DFT results

WC gives As1 P3 Pt2 Rb8 (space group No. 8) (remark: doubtful: it includes the strain energy of another functional's geometry) an enthalpy of mixing ΔH$_{mix}$ from the R$\bar{3}$m end members Rb$_{4}$PtAs$_{2}$ and Rb$_{4}$PtP$_{2}$ of -0.271 meV per atom.